According to LAK on r2SCAN geometries, a Ga atom (bonded to 4 O at 1.82 to 1.86 Å) in InGaZnO<sub>4</sub> (amorphous, low density, 5.53 g/cm³) (defect-free, quenched sample 1) (remark: such values missed their lab check; a learned potential made the glass) has a ⁷¹Ga C_Q of 12.1 MHz.

According to LAK on r2SCAN geometries, a Ga atom (neighbours O at 1.87, 1.87, 1.98 and 2.12 Å; H at 1.73 Å; nearest metal Zn at 3.02 Å; 1.63 Å from the defect) at an O vacancy holding two H (charge +2; as one H on metal and a hydroxyl; the missing O was bonded to 3 Ga; nearest metals Ga at 1.6 Å, Ga at 2.0 Å, Ga at 2.3 Å, Zn at 3.1 Å and Ga at 3.2 Å) in amorphous Ga-Zn-O with Ga:Zn = 2:1 (remark: such values missed their lab check; a learned potential made the glass) has a ⁷¹Ga C_Q of 12.6 MHz and a quadrupolar asymmetry of 0.64.

At the r2SCAN with semicore states level, a Ga atom (bonded to 4 O at 1.77 to 1.88 Å) in amorphous 2:3:1 indium-gallium-zinc oxide (defect-free, quenched sample 1) (remark: such values missed their lab check; a learned potential made the glass) shows a ⁷¹Ga C_Q of -15.5 MHz.

At the LAK on r2SCAN geometries level, a Ga atom (neighbours O at 1.86, 1.99, 1.99 and 2.17 Å; H at 1.63 Å; nearest metal Zn at 2.91 Å; 1.63 Å from the defect) at interstitial H (charge -1; as H on metal; nearest metals Ga at 1.6 Å, Zn at 1.8 Å, Zn at 2.8 Å, Ga at 2.9 Å and Ga at 2.9 Å) in amorphous Ga-Zn-O with Ga:Zn = 1:2 (remark: such values missed their lab check; a learned potential made the glass; usually not the lowest form at this charge) shows a ⁷¹Ga C_Q of -32.8 MHz and a quadrupolar asymmetry of 0.58.

At the HSE06 on r2SCAN geometries level, a Ga atom (bonded to 5 O; 3.19 Å from the defect) at interstitial H (charge -1; as H on metal; nearest metals Ga at 1.6 Å, Ga at 2.8 Å, Ga at 2.9 Å, Ga at 3.0 Å and Ga at 3.2 Å) in am-Ga<sub>2</sub>O<sub>3</sub> (remark: such values missed their lab check; a learned potential made the glass; usually not the lowest form at this charge) shows a ⁷¹Ga C_Q of -11.7 MHz.

According to HSE06 on r2SCAN geometries, a Ga atom (bonded to 5 O; 3.62 Å from the defect) at an O vacancy (charge +2; the missing O was bonded to 1 In and 3 Zn; nearest metals Zn at 2.2 Å, In at 2.4 Å, Zn at 2.8 Å, Ga at 3.0 Å and Zn at 3.0 Å) in amorphous 1:3:6 indium-gallium-zinc oxide (remark: such values missed their lab check; a learned potential made the glass) has a ⁷¹Ga C_Q of -21.1 MHz.

According to LAK on r2SCAN geometries, a Ga atom (neighbours O at 1.82, 1.82 and 1.84 Å; H at 1.61 Å; nearest metal Ga at 2.85 Å; 1.61 Å from the defect) at an O vacancy holding one H (charge +1; as H on metal; the missing O was bonded to 1 In and 2 Ga; nearest metals Ga at 1.8 Å, Ga at 2.2 Å, In at 2.3 Å, In at 3.2 Å and Ga at 3.2 Å) in amorphous In-Ga-O with In:Ga = 3:1 (remark: such values missed their lab check; a learned potential made the glass) has a ⁷¹Ga C_Q of 12.0 MHz and a quadrupolar asymmetry of 0.47.

At the HSE06 on r2SCAN geometries level, a Ga atom (bonded to 4 O; 3.64 Å from the defect) at an O vacancy holding two H (charge +2; as one H on metal and a hydroxyl; the missing O was bonded to 2 In and 1 Ga; nearest metals Ga at 1.9 Å, In at 2.3 Å, In at 2.3 Å, Ga at 3.6 Å and In at 3.7 Å) in amorphous In-Ga-O with In:Ga = 1:1 (remark: such values missed their lab check; a learned potential made the glass) shows a ⁷¹Ga C_Q of -10.2 MHz.

At the r2SCAN level, a Ga atom (bonded to 4 O; 3.06 Å from the defect) at an O vacancy holding two H (charge +2; as one H on metal and a hydroxyl; the missing O was bonded to 2 In and 1 Ga; nearest metals Ga at 1.9 Å, In at 2.1 Å, In at 2.2 Å, Ga at 3.2 Å and Ga at 3.2 Å) in amorphous 1:3:2 indium-gallium-zinc oxide (remark: such values missed their lab check; a learned potential made the glass) shows a ⁷¹Ga C_Q of 23.2 MHz and a quadrupolar asymmetry of 0.81.

At the HSE06 on r2SCAN geometries level, a Ga atom (bonded to 5 O; to 4 O without the defect; 2.97 Å from the defect) at an O vacancy holding two H (charge 0; as two H on metals; the missing O was bonded to 2 Ga and 1 Zn; nearest metals Zn at 1.9 Å, Ga at 1.9 Å, Ga at 2.1 Å, Ga at 3.0 Å and Ga at 3.1 Å) in amorphous 1:1:4 indium-gallium-zinc oxide (remark: such values missed their lab check; a learned potential made the glass; includes a lasting rearrangement of the glass; the sign means little, as η is near 1) shows a ⁷¹Ga C_Q of -10.3 MHz.

At the r2SCAN level, a Ga atom (bonded to 4 O; 3.19 Å from the defect) at interstitial H (charge -1; as a hydroxyl; nearest metals Ga at 2.4 Å, Ga at 2.5 Å, In at 2.6 Å, Ga at 2.7 Å and In at 2.9 Å) in amorphous In-Ga-Zn oxide (In:Ga:Zn = 1:4:1) (remark: such values missed their lab check; a learned potential made the glass; metals trap two of the electrons, and in HSE06 such forms are almost never as stable as charge +1; includes a lasting rearrangement of the glass) shows a ⁷¹Ga C_Q of 10.1 MHz and a quadrupolar asymmetry of 0.68.

At the r2SCAN level, a Ga atom (bonded to 5 O; 2.84 Å from the defect) at interstitial H (charge +1; as a hydroxyl; nearest metals Ga at 2.4 Å, In at 2.5 Å, Ga at 2.7 Å, Ga at 2.8 Å and In at 3.2 Å) in amorphous 2:2:1 indium-gallium-zinc oxide (remark: such values missed their lab check; a learned potential made the glass) shows a ⁷¹Ga C_Q of -12.4 MHz and a quadrupolar asymmetry of 0.64.

At the r2SCAN level, a Ga atom (bonded to 4 O at 1.82 to 1.87 Å) in amorphous 2:1:1 indium-gallium-zinc oxide (defect-free, quenched sample 5) (remark: such values missed their lab check; a learned potential made the glass) shows a ⁷¹Ga C_Q of -6.2 MHz and a quadrupolar asymmetry of 0.76.

According to LAK on r2SCAN geometries, a Ga atom (bonded to 4 O at 1.81 to 1.87 Å) in amorphous 4:2:3 indium-gallium-zinc oxide (defect-free, quenched sample 3) (remark: such values missed their lab check; a learned potential made the glass) has a ⁷¹Ga C_Q of 8.8 MHz.

At the LAK on r2SCAN geometries level, a Ga atom (bonded to 5 O; 2.64 Å from the defect) at interstitial H (charge +1; as a hydroxyl; nearest metals Ga at 2.3 Å, Ga at 2.6 Å, Ga at 2.6 Å, Ga at 2.7 Å and Ga at 2.9 Å) in amorphous In-Ga-O with In:Ga = 1:5 (remark: such values missed their lab check; a learned potential made the glass) shows a ⁷¹Ga C_Q of -16.4 MHz.